- CuZn2InS4 (space group Pmn21): TASK TASK-calculated energy separation between the lowest direct gap and the fundamental gap 0.00 eV
- rhombohedral Ca3Ge9B36C (space group R3m): TASK TASK-calculated energy separation between the lowest direct gap and the fundamental gap 0.26 eV
- orthorhombic Hf3MoN6 (space group Cmc21): TASK TASK-calculated energy separation between the lowest direct gap and the fundamental gap 0.23 eV
- Ag2Se3 (space group Fdd2): TASK TASK-calculated energy separation between the lowest direct gap and the fundamental gap 0.27 eV
- monoclinic fergusonite LuNbO4: TASK TASK-calculated energy separation between the lowest direct gap and the fundamental gap 0.12 eV
- Ag3AsSe4 (space group Pmn21): TASK TASK-calculated energy separation between the lowest direct gap and the fundamental gap 0.00 eV
- zinc-blende MgSe (space group F-43m): TASK TASK-calculated energy separation between the lowest direct gap and the fundamental gap 0.00 eV
- defect chalcopyrite HgAl2S4: TASK TASK-calculated energy separation between the lowest direct gap and the fundamental gap 0.11 eV